compound, space group, system, theory, remark, result
wurtzite GaN, P63mc, "B on Ga's site next to Ca on Ga's site, charge 0, spin 1/2, about Cs symmetry, nucleus: Ga with 4 N at 1.88 to 1.96 Å, 1.96 Å from the atom with the most spin, mean of 2 alike", DD-PBE0 on HSE06 geometries, the isotropic part lacks core polarization, isotropic ⁶⁹Ga hyperfine coupling a -93.8 MHz; axial ⁶⁹Ga hyperfine coupling b (A∥ = a + 2b) -1.12 MHz
bare (110)-oriented tungsten surface, -, "ordered monolayer of the carboxylic acid C13H10O2 (R-COOH → RCOO* + ½ H2, R = biphenyl-4-yl)", rev-vdW-DF2, "not checked against measurements; a small difference, which magnifies errors; at one density or more, a carboxylate has bent over, and binds through its carbon too", "reaction energy per added molecule (on going from 3.54 to 4.04 per nm², negative if favourable) -2.6 eV"
"amorphous Si3N4 surface with F and NH densities of 4.3 and 4.3 nm⁻², respectively", -, "surface N atom (bonded to 2 H and 2 Si; donating an H bond to Br; 0.8 Å below the adsorbate-free surface's top heavy atom) beside reacted HBr (split into Br (with no bond to the surface) and H (on N)), coverage 0.86 per nm²", r²SCAN ΔSCF on r²SCAN+rVV10 geometries, "its lab check passed, but had no case like this; one small patch, and a learned potential made the glass; the surface is metastable, as it has a lower form; other products may be lower", "core-level N 1s binding energy (from the vacuum level of the adsorbate-free surface, calibrated to one measured line) 404.57 eV; core-level N 1s binding-energy shift (relative to the substrate's own line) 1.76 eV; initial-state part of the N 1s shift (relative to the substrate's own line) 1.36 eV; final-state (screening) part of the N 1s shift (relative to the substrate's own line) 0.40 eV"
isolated slab with 8 metal-atom layers built from bulk ferroelectric Pca21 Hf0.5Zr0.5O2 in the (011) orientation, -, "polar axis c, Hf and Zr in alternate planes, with 1 × (F⁻ added on the positive face and H⁺ added on the negative face) per 37 Å² cell", HSE06 on r²SCAN+rVV10 geometries, not checked against measurements; the bare film is only metastable; sensitive to the arrangement of H, "change in ionisation energy from the bare film (from the bulk band edge, mean of both faces) 1.19 eV"